compound  space group  system  functional  remark  result
Ba2In5Al2Ga  P-4m2  -  WC  -  electronic density of states near the Fermi level (within about 0.4 eV) 0.308 states/eV per atom
(11-20) double perovskite CoFeLa2O6 surface  R-3  10.9 Å film  HSE12  -  calculated bandgap energy 3.13 eV
Si5C  P-4m2  neutral Si-site vacancy (VSi) (site 3 of 6), 48-atom cell  HSEsol  doubtful  electronic density of states near the Fermi level (within about 0.4 eV) 0.099 states/eV per atom
(10-10) Al3PtCo2Zr3 surface  P-62m  18.0 Å film  PBEsol  -  vacuum work function 3.83 eV
Au3Ba2  R-3m  -  r²SCAN  -  cell volume per atom 32.1 Å^3/atom
(010) ZnCu2SiS3Te surface  Cm  7.5 Å film  HSE06  -  E_vac − E_CBM 3.42 eV
(100) Pt3Fe2 surface  Fdd2  4.6 Å film  HSEsol  -  calculated bandgap energy 0.00 eV
LaPdSi  P213  -  PBEsol  -  electronic density of states near the Fermi level (within about 0.4 eV) 0.562 states/eV per atom; isotropic shear modulus μ (Hill approximation) 21.54 GPa; E_VRH 60.24 GPa; elastic constant C11 114.7 GPa; elastic constant C12 90.90 GPa; elastic constant C44 31.99 GPa